Q: What does HSE06 hybrid DFT give for an O vacancy with added 2 F near the interface of SiO2 on Si0.75Ge0.25(001) strained to Si (z = 0.3 Å into Si0.75Ge0.25, with z = 0 at interface 1) (remark: one site in one model)?
A: The net spin magnetic moment in charge state +1 is 1 μB and the Hirshfeld spin on the main spin-bearing atom, Ge, q = +1 is 0.50 μB.

Task: estimate the HSE06 hybrid DFT result for interstitial H near the interface of pseudomorphic Ge on Si(001) (0.0 Å into the Si from interface 1, bonded to 1 Ge + 1 Si at charge +1, bonded to 1 Si at charge -1) (remark: one site in one model).
Answer: net spin magnetic moment in charge state -1 0.00 μB, shortest bond distance from the H atom, to a neighbouring Si, charge state -1 1.641 angstrom and IAO atomic charge of H for the defect in charge state -1 -0.23 e

Task: estimate the HSE06 hybrid DFT result for Ga-vacancy defect near the interface of a pseudomorphically strained In0.5Ga0.5As epilayer on InP(001) (In0.5Ga0.5As side of interface 1, depth 8.1 Å, 4 As first neighbours) (remark: one site in one model; the defect moves or rebonds away from this site).
Answer: net spin magnetic moment in charge state +3 0.00 μB and d_min(As–As) across the vacancy, q = +3 2.47 angstrom

Task: estimate the HSE06 hybrid DFT result for an N vacancy near the interface of Si3N4 deposited on the polar faces of GaN (depth 1.8 Å in a-Si3N4 from interface 2 with the N face (000-1) of GaN, site with 3 Si neighbours) (remark: one site in one model).
Answer: net spin magnetic moment in charge state +3 0.00 μB and d_min(Si–Si) across the vacancy, q = +3 4.62 angstrom